According to r²SCAN+rVV10 and r²SCAN, ZrGeTe3Se [Cmc21] has a C44 of 20.9 GPa, a C55 of 21.8 GPa and a C66 of 12.7 GPa. According to r²SCAN+rVV10 and r²SCAN, defect chalcopyrite HgGa2Se4 [#82] has a C11 of 59.0 GPa, a C12 of 27.4 GPa, a C13 of 35.4 GPa, a C33 of 59.4 GPa, a C44 of 31.4 GPa and a C66 of 27.5 GPa. According to DFT (r2SCAN), Cd2GeSiP4 [#82] has a C11 of 120 GPa, a C12 of 56.2 GPa, a C13 of 62.7 GPa, a C33 of 104 GPa, a C44 of 54.7 GPa and a C66 of 51.8 GPa. According to r²SCAN+rVV10 and r²SCAN, Rb2TeSe2 [#36] has a C11 of 37.8 GPa, a C12 of 10.9 GPa, a C13 of 9.5 GPa, a C22 of 34.2 GPa, a C23 of 9.6 GPa and a C33 of 33.5 GPa. At the DFT (r2SCAN) level, CaAlSiN3 [#4] shows a C11 of 313 GPa, a C12 of 107 GPa, a C13 of 128 GPa, a C22 of 355 GPa, a C23 of 76.2 GPa and a C33 of 352 GPa. At the DFT (r2SCAN) level, MgCd2O3 [#36] shows a C44 of 30.1 GPa, a C55 of 29.2 GPa and a C66 of 24.2 GPa. According to DFT (r2SCAN), Cu6Zn3As4S12 [R3] has a C11 of 118 GPa, a C12 of 49.2 GPa, a C13 of 40.8 GPa, a C33 of 127 GPa, a C44 of 28.2 GPa and a C14 of -7.8 GPa. According to DFT (r2SCAN), SrSi6N8 [#44] has a C11 of 280 GPa, a C12 of 98.8 GPa, a C13 of 65.6 GPa, a C22 of 323 GPa, a C23 of 75.6 GPa and a C33 of 384 GPa. According to DFT (r2SCAN), ZnAlPS [#160] has a C11 of 150 GPa, a C12 of 53.3 GPa, a C13 of 44.4 GPa, a C33 of 164 GPa, a C44 of 38.6 GPa and a C14 of -14.2 GPa. According to r²SCAN+rVV10 and r²SCAN, Ca(SCN)2·4H2O [#154] has a C11 of 36.4 GPa, a C12 of 23.3 GPa, a C13 of 16.5 GPa, a C33 of 35.7 GPa, a C44 of 14.2 GPa and a C14 of -0.7 GPa. According to r²SCAN+rVV10 and r²SCAN, ZnBeTe2 [#115] has a C11 of 105 GPa, a C12 of 22.0 GPa, a C13 of 41.9 GPa, a C33 of 87.8 GPa, a C44 of 41.1 GPa and a C66 of 22.0 GPa. According to r²SCAN+rVV10 and r²SCAN, BaHgGeSe4 [#40] has a C11 of 45.5 GPa, a C12 of 19.4 GPa, a C13 of 25.8 GPa, a C22 of 51.9 GPa, a C23 of 22.5 GPa and a C33 of 69.0 GPa.